Q: What does r²SCAN+rVV10 give for a gain peak (mostly the N-H stretch of hydrogen-bonded NH2 bonded to Mo) in the infrared difference spectrum (after less before, reacting groups only, field normal to the surface, 20 cm-1 line width) of the step O-MoOCl3* + NH3 → O-MoOCl2(NH2)* + HCl (earlier: MoOCl4 binds at O-H and loses Cl as HCl) on α-cristobalite SiO<sub>2</sub>(101) with a single-silanol density of 4.9 nm⁻² (1.6 nm² cell) (remark: not checked against measurements; the product may have lower forms)?
A: The IR intensity gained per cell (single-line equivalent at equal height) is 75 km/mol.